When a shorted BaTiO3 FeCAP (P4mm phase, (001) orientation) with SrO-terminated SrRuO3(001) on both sides (17 cation planes thick, ending in TiO2, cubic perovskite SrRuO3 strained to fit the film, abrupt single-domain model, with Zr in place of all the outermost cations at its top interface, polarized toward the top interface) is calculated with TASK on r²SCAN+rVV10 geometries (remark: not checked against measurements), the shift of the top interface's electron barrier from the stoichiometric interface's is 0.32 eV.

When water-induced Ge–Sn bond scission in aqueous GeH3-SnH3 (a molecular model of GeSn) (microsolvated by 3 additional waters, in pure water, direct adduct-free channel) is calculated with ωB97M-V/C-PCM//B3LYP-D4 (remark: this method missed its lab check), the Gibbs energy barrier at 25 °C (largest rise from the reactants or any minimum reached first) is 148.6 kJ/mol and the log10 of the Eyring rate per bond in s⁻¹ (25 °C, in pure water) is -13.2.

We ran transition-state theory on rev-vdW-DF2//r²SCAN+rVV10 on RuO4 adsorbed on a full inhibitor layer of (dimethylamino)dimethyl(octyl)silane (bound by SiMe2(nOct)(NMe2) + H* → SiC10H23* + C2H7N; 0.7 per nm²) on SiOCH model surface of methylated a-SiO2 (2.8 Si-CH3/nm², 1.4 OH/nm²) (in-plane cell area 1.45 nm²) (remark: not checked against measurements; one patch of a glass that a learned potential made; the slab may have a lower form; with estimated vibrations) and found that its log10 of the rate constant of molecular desorption in s⁻¹ (150 °C) is 12.7.

When the polar dissociation of an isolated VO(OH) molecule to V(OH)⁺ and O⁻ by electron impact is calculated with ωB97M-V//ωB97X-D3(BJ) (remark: not checked against measurements; unsure, as CCSD(T) disagrees), the thermochemical threshold energy at 0 K is 11.58 eV.